HSE06+D3(BJ) predicts that Bi3SbSe4Te2 (Cm) has an E_form of -0.33 eV atom⁻¹. N12 gives rhombohedral ordered Ga0.5Al1.5PBi (No. 160) a Voigt–Reuss–Hill shear modulus of 29.07 GPa, an E_Hill of 74.42 GPa, an elastic constant C11 of 96.34 GPa, an elastic constant C12 of 39.26 GPa, an elastic constant C13 of 30.45 GPa and an elastic constant C33 of 115.1 GPa. DFT (LDA) predicts that hexagonal CaGaAsO (No. 186) has an electron effective mass of 0.12 m_e. MACE-MPA-0 (machine-learned potential) predicts that tetragonal NiMgZn5 (No. 123) (remark: without LO-TO splitting) has a highest phonon wavenumber at q = 0 (without LO–TO splitting) of 231 cm^-1.